{"formula": "a-InGaZnO4 (cooling rate 3 K/ps)", "case": "Ga atom (bonded to 4 O; 3.05 Å from the defect) at an O vacancy holding two H (charge 0; as two H on metals; the missing O was bonded to 1 In, 1 Ga and 1 Zn; nearest metals Zn at 2.1 Å, In at 2.1 Å, Zn at 2.7 Å, Ga at 3.0 Å and Ga at 3.1 Å)", "xc": "r2SCAN meta-GGA", "remark": "such values missed their lab check; a learned potential made the glass", "NQCC C_Q for Ga-71 [MHz]": 12.5, "asymmetry parameter η of the electric field gradient tensor": 0.54}